DFT results

formula & space group & case & functional & remark & result \\
\hline
HfZr2CN2 & #156 & Hf-site vanadium, 1/4 substitution & MS2 & - & average DOS within approximately ±0.4 eV of the Fermi level 0.326 states/eV per atom \\
TiTa3Nb2N6 & Pm & neutral Nb vacancy (site 1 of 2), 24-atom cell & DFT (PBE) & doubtful: the average over energy may be far from the value at the Fermi level itself, and can even change the other way & average DOS within approximately ±0.4 eV of the Fermi level 0.310 states/eV per atom \\
Co3NiSi8 & #47 & - & DFT-LDA & - & average DOS within approximately ±0.4 eV of the Fermi level 0.274 states/eV per atom \\
LiMgOs2O6 & R32 & - & DFT (r2SCAN) & - & average DOS within approximately ±0.4 eV of the Fermi level 0.537 states/eV per atom \\
Nb3V3Ga2 & R32 & - & DFT (PBEsol) & - & average DOS within approximately ±0.4 eV of the Fermi level 1.398 states/eV per atom; spin polarization P close to the Fermi level -3.29 %; maximum site-projected spin moment 0.275 μ_B \\
ZrVCoSi2 & #119 & - & DFT-LDA & - & average DOS within approximately ±0.4 eV of the Fermi level 0.978 states/eV per atom; spin polarization P close to the Fermi level 11.01 %; maximum site-projected spin moment 0.774 μ_B \\
R8 germanium & - & - & GFN1-xTB (tight binding) & - & average DOS within approximately ±0.4 eV of the Fermi level 0.144 states/eV per atom \\
HfTiSe4 & P-3m1 & Sb substituting for Ti, 1 in 4 & DFT (r2SCAN) & - & average DOS within approximately ±0.4 eV of the Fermi level 0.173 states/eV per atom \\
MgYAg & #157 & neutral vacant Y site (Va(Y)), periodic cell with 27 atoms & DFT (PBEsol) & - & average DOS within approximately ±0.4 eV of the Fermi level 0.830 states/eV per atom \\
Pt4GeSi3 & #31 & neutral vacant Pt site (Va(Pt)) (site 3 of 3), periodic cell with 32 atoms & DFT (PBEsol) & - & average DOS within approximately ±0.4 eV of the Fermi level 0.260 states/eV per atom \\
BaLaAuSi3 & #38 & - & PW91 & - & average DOS within approximately ±0.4 eV of the Fermi level 0.497 states/eV per atom \\
NbMoS2Se2 & #156 & neutral vacant S site (Va(S)) (next to 3 Mo), periodic cell with 24 atoms & PBE+D3(BJ) & - & average DOS within approximately ±0.4 eV of the Fermi level 0.475 states/eV per atom \\
Zr2N & #136 & N-site O (O(N)), 1/8 substitution & DFT (r2SCAN) & - & average DOS within approximately ±0.4 eV of the Fermi level 0.453 states/eV per atom \\
Fe2CoNi & P4/mmm & Au substituting for Co, 25% Au & DFT (PBE) & - & average DOS within approximately ±0.4 eV of the Fermi level 0.879 states/eV per atom; spin polarization P close to the Fermi level -46.41 %; total magnetic moment per cell 27.96 μ_B; maximum site-projected spin moment 2.591 μ_B \\
CrReO6 & P21/m & - & r²SCAN+rVV10 & doubtful & average DOS within approximately ±0.4 eV of the Fermi level 0.247 states/eV per atom \\
Ru3Al & #225 & - & DFT-LDA & - & average DOS within approximately ±0.4 eV of the Fermi level 1.227 states/eV per atom \\
SnGe3 & #156 & - & DFT (r2SCAN) & - & average DOS within approximately ±0.4 eV of the Fermi level 0.073 states/eV per atom \\
Cd2SSe & #123 & neutral vacant Cd site (Va(Cd)) (next to 2 S and 4 Se), periodic cell with 32 atoms & DFT (PBE) & doubtful & average DOS within approximately ±0.4 eV of the Fermi level 0.317 states/eV per atom \\
ScNbSi & Fmmm & Al substituting for Si, 12.5% Al & AM05 & - & average DOS within approximately ±0.4 eV of the Fermi level 0.693 states/eV per atom \\
GaAl2H9 & #164 & - & DFT (r2SCAN) & - & average DOS within approximately ±0.4 eV of the Fermi level 0.024 states/eV per atom \\
NbWSe4 & #187 & Se-site Cl (Cl(Se)) (next to 3 W), dopant: Cl, 25% & PBE+D3(BJ) & - & average DOS within approximately ±0.4 eV of the Fermi level 0.705 states/eV per atom \\
HfZrSe4 & #166 & neutral vacant Se site (Va(Se)) (next to 1 Hf, 3 Se and 3 Zr), periodic cell with 24 atoms & DFT (r2SCAN) & - & average DOS within approximately ±0.4 eV of the Fermi level 0.377 states/eV per atom \\
Si4Ge3Sn & #156 & - & optB86b-vdW & - & average DOS within approximately ±0.4 eV of the Fermi level 0.106 states/eV per atom \\
AgTa2Sb3 & P-4m2 & Hg substituting for Ag, 1 in 4 & DFT (PBE) & - & average DOS within approximately ±0.4 eV of the Fermi level 0.450 states/eV per atom \\